DFT results

| crystal | space group | system | theory | mean radial displacement of the defect's first coordination shell (positive outward) [Å] | greatest distance moved by any host atom [Å] |
|---|---|---|---|---|---|
| La₆Ge₂AsTe₃ | P1̄ | neutral vacant La site (next to 1 As, 2 Ge and 3 Te), 36-atom simulation cell | r2SCAN | 0.091 | 0.155 |